| Crystal | Space group | Theory | V/N [Å^3/atom] |
|---|---|---|---|
| V3Co2Pt | P4/mmm | HSE06 | 12 |